DFT results

bare Mo(110) surface, MoOF4 adsorbed on a full inhibitor layer of aniline (bound by aniline → C6H6N* + ½ H2; 2.6 per nm²), less one molecule per cell,, 1.54 nm² periodic slab model by r2SCAN+rVV10 → d<sub>min</sub>(O_molecule–Mo_surface) 2.08 Å, minimum distance between molybdenum atoms of the molecule and surface molybdenum atoms 2.58 Å, elevation of the precursor's Mo above the highest non-hydrogen atom of the undisturbed layer -0.1 Å, Q<sub>Bader</sub>(adsorbate) -2.15 e